Simulation summary

At the hybrid DFT (HSE06) level, Cs2KCrBrCl5 (I4mm) (remark: doubtful: it includes the strain energy of another functional's geometry) shows a heat of formation of -1.83 eV atom⁻¹.